Calculated properties

With r2SCAN+U, we obtain for TlCuO in #63 a formation energy from the elements of -0.58 eV atom⁻¹.
With r2SCAN, we obtain for Ta3S4 in #187 (no spin) a formation energy from the elements of -0.95 eV atom⁻¹.
With r2SCAN, we obtain for Li5Al4 in #164 a formation energy from the elements of -0.20 eV atom⁻¹.
Calculations on Nb8SiO22 in #5 with r2SCANh yield a formation energy from the elements of -2.91 eV atom⁻¹.
With r2SCAN, we obtain for Cu2In3Ga in P-4m2 a formation energy from the elements of -0.06 eV atom⁻¹.
With r2SCAN, we obtain for Mg4Pt3H4 in #139 a formation energy from the elements of -0.58 eV atom⁻¹.
With HSE06, we obtain for Bi2ZrO4F2 in Aea2 a formation energy from the elements of -2.28 eV atom⁻¹.
Calculations on NaB5N5(PF6) in #1 with r2SCAN+rVV10 yield a formation energy from the elements of -2.08 eV atom⁻¹.
With r2SCAN, we obtain for Ti2CuB3 in Cmcm a formation energy from the elements of -0.87 eV atom⁻¹.
With r2SCAN, we obtain for B4CN2 in #74 a formation energy from the elements of -0.56 eV atom⁻¹.
With r2SCAN+rVV10, we obtain for YCoWO6 in #33 a formation energy from the elements of -2.58 eV atom⁻¹.
Measurements on YAlO3 (perovskite, Pnma) find a formation enthalpy of -1813.4 kJ/mol (298 K). With r2SCAN, we obtain for hexagonal YAlO3 in P63/mmc a formation energy from the elements of -3.52 eV atom⁻¹.
Calculations on NiMnO2F2 in P2/c with r2SCAN+U yield a formation energy from the elements of -2.03 eV atom⁻¹.
Calculations on Tl2Ba2Bi2Mg11F34 in P-1 with r2SCAN yield a formation energy from the elements of -3.52 eV atom⁻¹.
With PBEsol, we obtain for Bi7Pt10O24 in #1 a formation energy from the elements of -0.84 eV atom⁻¹.
With PBEsol, we obtain for NaLaFe6Pd2Sb24 in #148 a formation energy from the elements of -0.28 eV atom⁻¹.
Calculations on Li2BaSnS4 in #121 with r2SCAN+rVV10 yield a formation energy from the elements of -1.47 eV atom⁻¹.
With r2SCAN, we obtain for Fe2Co3Al in #123 a formation energy from the elements of -0.32 eV atom⁻¹.
Calculations on Mg3HgTe4 in #215 with r2SCAN+rVV10 yield a formation energy from the elements of -0.80 eV atom⁻¹.
With revTPSS, we obtain for Mo4Al3Ge5 in #1 a formation energy from the elements of -0.34 eV atom⁻¹.
With r2SCAN, we obtain for LaInW2O8 in #82 a formation energy from the elements of -2.50 eV atom⁻¹.
Calculations on Ni6PtO8 in #225 with r2SCAN+U yield a formation energy from the elements of -1.12 eV atom⁻¹.
With r2SCAN+rVV10, we obtain for NaAgIn2Se4 in #166 a formation energy from the elements of -0.74 eV atom⁻¹.
Calculations on LiVS2 in #186 with r2SCAN+rVV10 yield a formation energy from the elements of -1.37 eV atom⁻¹.